DFT results

* CoNiInSb (#51), neutral indium antisite on the antimony site (InSb), 32 atoms/cell: DFT (r2SCAN) DOS within ~0.4 eV of E_F 0.551 states/eV per atom, spin polarization around the Fermi energy -19.59 %, total magnetization of the cell 8.403 μ_B, largest atomic spin magnetic moment 1.308 μ_B
* Cu5Al11 (#99), cadmium at the aluminum position (CdAl) (site 7 of 7), 9.09% Cd-doped: DFT (r2SCAN) DOS within ~0.4 eV of E_F 0.330 states/eV per atom
* Ni11AgZnSb3 (#99): optB88-vdW DOS within ~0.4 eV of E_F 0.780 states/eV per atom
* Cu4Zn8Sn (C2/m): BEEF-vdW DOS within ~0.4 eV of E_F 0.294 states/eV per atom
* MgAg2Zn (Fm-3m), Au substituting for Mg, 1 in 8: DFT (LDA) DOS within ~0.4 eV of E_F 0.278 states/eV per atom
* Mn2Ni9Sb (#123), neutral nickel vacancy (VNi) (site 3 of 4), 48 atoms/cell: DFT (r2SCAN) DOS within ~0.4 eV of E_F 0.640 states/eV per atom, spin polarization around the Fermi energy -27.10 %, total magnetization of the cell 45.33 μ_B, largest atomic spin magnetic moment 3.636 μ_B
* Ir7Rh3 (P-1), Pt substituting for Rh (next to 12 Ir), 1 in 9: EV93 DOS within ~0.4 eV of E_F 1.117 states/eV per atom
* CoNiW2P4 (P-3m1): HISS DOS within ~0.4 eV of E_F 0.214 states/eV per atom